Calculated properties

hexagonal Ag2Ba2CS (P-6m2, #187), neutral barium-site vacancy (VBa), pure-element reservoirs, 24-atom supercell; GGA-PBEsol; defect formation energy 1.7 eV
Heusler AlCu2Zr(110) slab, 4.4 Å thick film; GGA-PBEsol; work function 4.3 eV
trigonal ordered Ge0.25Si1.75C (P3m1, #156), neutral germanium-on-silicon antisite defect (GeSi) (site 3 of 7), pure-element reservoirs, 36-atom supercell; rev-vdW-DF2 (remark: doubtful); defect formation energy 1.2 eV
tetragonal CsO2; GGA-PBE; energy of formation -1.0 eV per atom [experiment: formation enthalpy -295 kJ/mol (CaC2 type)]